Calculated properties

Compound	Space group	Theory	Result
Au2InBS4	I-4	PET-OMAD-S (machine-learned potential)	mean atomic volume 19.3 Å^3/atom
ordered Mg0.8Hg0.2Se	R-3m	vdW-DF3-opt1	calculated min. direct gap 0.698 eV